DFT results

## HfO₂(1̄11) in its monoclinic phase, terminated by 2.3 terminal and 2.3 bridging OH per square nanometre, with OH then replaced by Cl at a density of 0.8 per square nanometre, recoil ejection of Hf from the surface, kick along the outward normal to the Hf atom, which has 6 Hf-O and 1 Hf-Cl bonds to the surface and lies 1.91 Å below the highest atom, 1.31 nm² cell at 0 K
r2SCAN results
remark: not checked against measurements
E_removal (neutral Hf to infinite separation, unrelaxed): 24.94 eV

## bare Rh(111), band of the bend of SiH bonded to three Rh (2 modes per cell) at the reacting site after the step SiH2Cl* → SiH2* + Cl* (earlier: SiH2Cl2 dissociates at its bond to Cl), 1.0 nm² cell
r²SCAN+rVV10 results
remark: not checked against measurements; the product may have lower forms
out-of-plane IR intensity per cell: 0.4 km/mol

## amorphous InGaO_x (In/Ga = 1/1), Ga atom (neighbours O at 1.92, 1.94 and 2.05 Å; H at 1.70 Å; nearest metal Ga at 2.54 Å; 1.7 Å from the defect) at an O vacancy holding one H (charge -1; as H on metal; the missing O was bonded to 2 In and 2 Ga; nearest metals Ga at 1.9 Å, In at 2.1 Å, In at 2.2 Å, Ga at 2.3 Å and Ga at 3.6 Å)
r2SCAN results
remark: not checked against measurements; a learned potential made the glass; metals trap two of the electrons, and in HSE06 such forms are almost never as stable as charge +1; without the cell's charged background, about 0.2 eV higher per unit of positive charge; with the core hole its sign may differ
initial-state Ga 1s core-level binding energy shift relative to the Ga average in the defect-free film: -0.09 eV
defect-induced initial-state shift in the Ga 1s binding energy of the same atom: 0.01 eV

## amorphous GaZnO_x (Ga/Zn = 5/1), Ga atom (bonded to 5 O at 1.81 to 2.13 Å), defect-free, quenched sample 4
LAK on r²SCAN geometries results
remark: such values missed their lab check; a learned potential made the glass
C_Q(⁷¹Ga): 20.2 MHz

## amorphous InZnO_x (In/Zn = 1/2), O atom (bonded to 2 In and 1 Zn at 2.02 to 2.12 Å), defect-free, quenched sample 6
r²SCAN with semicore states results
remark: such values missed their lab check; a learned potential made the glass
¹⁷O quadrupole coupling constant (C_Q): 4.50 MHz

## hydroxylated (0001) slab of hexagonal La₂O₃ (OH coverage: 10.0 nm⁻²), O atom (bonded to H and C, and to La of the surface; donating an H bond to O) of intact adsorbed hexafluoroacetylacetone (enol), coverage 0.83 per nm²
PBEsol ΔSCF on r²SCAN+rVV10 geometries results
remark: its lab check passed, but had no case like this; one of several forms of this termination; the surface is metastable, as it has a lower form; a bond of the surface opens; a little less sure, as it converged slowly
binding energy E_b of the oxygen 1s level with respect to the vacuum level of the surface without adsorbates (calibrated to one measured line): 536.19 eV

## a shorted capacitor of polar (Pca21) HfO2 (111) between Ru(0001) electrodes, 10 cation planes thick, hcp Ru strained to fit the film, abrupt single-domain model, polarization counted from cubic fluorite, at the interface that the polarization points away from
r²SCAN+rVV10 results
remark: not checked against measurements
interplanar distance from the film's interfacial cation layer to the nearest electrode plane: 2.90 Å
first-layer buckling of the electrode: 0.14 Å
σ_Bader (electrode half next to the interface): 1.28 e/nm²
⟨q_Bader⟩ of the film's outermost O atoms: -1.24 e
height of the film's outermost O atom relative to its last cation plane: 0.98 Å

## gas-phase reaction ScCl₂F + HF → ScClF₂ + HCl
r²SCAN-D4//ωB97X-D3(BJ) results
remark: the same calculation in ωB97M-V missed its lab check on transition metals' reaction enthalpies
Δ_rH(298 K): -20.2 kJ/mol